A15 Nb3Ir by HSE06 (remark: doubtful: it includes the strain energy of another functional's geometry) → E_form -0.58 eV atom⁻¹
Rh4TiAl5 in P4/mmm, #123 by r2SCAN → phonon-induced electrical resistivity parallel to the basal plane at room temperature 15.49 μΩ cm, ρc (phonon-limited, 300 K) 17.52 μΩ cm, λ 0.197, electron mean free path (EMFP) at room temperature 17.86 nm
CaZnBr2 in R-3m, #166 by r2SCAN (remark: without LO-TO splitting) → highest-frequency Γ mode without LO–TO splitting 240 1/cm
Ta5V in Cmmm, +2.25% biaxial strain in the (010) plane by r2SCAN (remark: without LO-TO splitting) → highest-frequency Γ mode without LO–TO splitting 216 1/cm
Ta2Al in I4/mmm, #139 by HSEsol+SOC (remark: without LO-TO splitting) → highest-frequency Γ mode without LO–TO splitting 312 1/cm
FeTaSe3 in P2_1/m, #11 by LDA (remark: not the ground state) → net spin moment 0.48 μB/atom
CaZn2As2 in P-3m1, #164, -1% isotropic strain within the (0001) plane by PBEsol → out-of-plane strain ε⊥ for the (0001) orientation 0.566 %
Na2H2ClF3 in Pm, #6, +4.5% equibiaxial strain in (001), other strain components zero by MACE-MPA-0 (machine-learned potential) → E_strained − E_unstrained 8.205 meV atom⁻¹, average in-plane stress (σxx + σyy)/2 (tensile > 0) 1.706 GPa
Mg4Pt3AuAl2 in C2, #5 by r²SCAN+SOC → density of electronic states g(E) within roughly 0.4 eV on either side of the Fermi level 0.300 states/eV per atom
Cs2H2FCl3 in Fmm2, #42, uniaxial strain ∥ [100]: -1.2% by PBEsol → cell volume per atom 27.1 Å^3/atom
AlSiCN in P3m1, #156, external pressure of 2 GPa by LDA → cell volume per atom 10.2 Å^3/atom
Sc4TiO8 in C2/m, #12, +1.5% equibiaxial strain in (010), other strain components zero by r2SCAN → theoretical band gap Eg 3.18 eV
Hf3BN2 in Immm, #71 by PBEsol → lowest optical phonon frequency at Γ (imaginary shown as negative) 126.8 1/cm
In5GaAsPSb4 in Cm, #8, uniaxial strain ∥ [100]: -0.5% by PBEsol (remark: without LO-TO splitting) → highest-frequency Γ mode without LO–TO splitting 292 1/cm
CsAsN2 in Fd-3m, #227 by PBEsol (remark: doubtful: two programs disagree under PBEsol) → cell volume per atom 16.7 Å^3/atom
MoN2 in P63/mmc, at 5 GPa by mBJ → theoretical Eg (direct) 1.311 eV